Calculated properties

## Ni₂Zr₃S₆ (R3c)
r²SCAN+rVV10 results
theoretical bandgap energy: 0.2 eV

## SbN (P6₃mc)
r²SCAN results
theoretical bandgap energy: 1.3 eV